Computed values

dissociative electron attachment to gas-phase SiClI$_{3}$ yielding Cl⁻ and SiI$_{3}$ was studied in B2GP-PLYP-D3(BJ)//ωB97X-D3(BJ) (remark: not checked against measurements), where its thermochemical threshold energy at 0 K equals 0.70 eV. Within r2SCAN-D4//ωB97X-D3(BJ), the gas-phase dissociative electron attachment e⁻ + CoCl(CO)3 → CoCl(CO)2⁻ + CO (remark: not checked against measurements; a ground state's spin is unsure) is found to have a thermochemical threshold energy at 0 K of -0.99 eV. The reaction Si2H6(g) → SiH3* + SiH3* (dissociative adsorption) at the two atoms of the upper terrace's last dimer (bare Si and bare Si) on Si(001)-(2×1) with SB steps having rebonded edges and H passivation away from the reaction site (surface cell area 4.73 nm²) was studied in transition-state theory on r2SCAN+rVV10 (remark: this method missed its lab check on barriers), where its log10 of the rate constant of crossing the barrier in s⁻¹ (from the adsorbed state, 800 °C) equals 10.3. the ligand redistribution MoCl$_{5}$(g) + SiH$_{2}$I$_{2}$(g) → MoCl$_{4}$I(g) + SiH$_{2}$ClI(g) was studied in ωB97X-D3(BJ), where its activation entropy at 298 K and 1 bar (from separated reactants, doublet path) equals -190.8 J/(mol K) and its zero-point contribution to the activation enthalpy (from separated reactants, doublet path) equals 2.9 kJ/mol. Within transition-state theory on RPBE//r2SCAN+rVV10, the reaction O-Sn(NMe2)3* + H2O → O-Sn(NMe2)2(OH)* + HNMe2 (co-reactant's ligand exchange; following O-H* + Sn(NMe2)4 → O-Sn(NMe2)3* + HNMe2; the grafted Sn is bonded to one O of the surface) on OH-terminated α-cristobalite SiO$_{2}$(101), 4.9 single SiOH/nm² (surface cell area 1.63 nm²) (remark: r2SCAN+rVV10 missed its lab check on barriers; a barrierless path may exist; a lower path may exist; the products lie above the transition state) is found to have a log10 of the rate constant of crossing the barrier in s⁻¹ (from the adsorbed state, 400 °C) of 8.7. Cl⁻ formation from gas-phase MnCl by electron attachment with loss of atomic Mn was studied in ωB97M-V//ωB97X-D3(BJ) (remark: not checked against measurements), where its thermochemical threshold energy at 0 K equals -0.26 eV. Within HSE06 on r2SCAN+rVV10 geometries, rocksalt-structured GaN with 4.17% of its cation sites taken by Zn and 2.08% by Nb (relaxed lattice parameters and positions (zero stress), one Ga$_{45}$Zn$_{2}$NbN$_{48}$ SQS, no configurational averaging) (remark: not checked against measurements) is found to have a highest filled level relative to the wurtzite phase's (aligned at the anions) of 0.15 eV and a lowest empty level relative to the wurtzite phase's (aligned at the anions) of -1.15 eV. the gas-phase reaction Sn(iPr)(NMe2)3 → Sn(NMe2)3 + iPr was studied in a collision-limit estimate on CCSD(T)//PBE0-D3(BJ) (remark: not checked against measurements), where its log10 of an upper bound on the high-pressure rate constant in s⁻¹ (200 °C) equals -6.1, its log10 of an upper bound on the high-pressure rate constant in s⁻¹ (300 °C) equals -1.5 and its log10 of an upper bound on the high-pressure rate constant in s⁻¹ (400 °C) equals 1.8.